| Compound | Case | Method | Remark | Result |
|---|---|---|---|---|
| Q³ α-cristobalite SiO2(101) surface (4.9 SiOH nm⁻²) | band of the rock of CH2 bonded to C and Si (the lower in wavenumber of 2 such; one mode per cell) at the reacting site after the step O-H* + Si(nPr)(OMe)3 → O-Si(nPr)(OMe)2* + MeOH, cell area 1.6 nm² | rev-vdW-DF2 | such values missed their lab check in r2SCAN+rVV10; the product may have lower forms | band position (harmonic approximation) 693 1/cm |
| c-silicon | substitutional Se neighboring an interstitial O atom, charge +2, Cs symmetry, local vibrational mode: the 2nd highest of 2, mostly of atoms other than the defect's O | RPBE at r2SCAN's lattice | - | harmonic wavenumber for a supercell of 64 lattice sites with single-k-point sampling 622 1/cm |